First-principles data

When Mg₃Ga₂Se₆ (R3, rhombohedral) is calculated with r2SCAN, the shear modulus is 17 GPa and the Young's modulus is 45 GPa.